crystal  space group  system  method  largest on-site spin moment [μ_B]  E − E(parallel-spin start) [meV per Co atom]
CoGa2S4  I-4, No. 82  moments aligned ↑↑↓  LDA+U  2.376  -3.132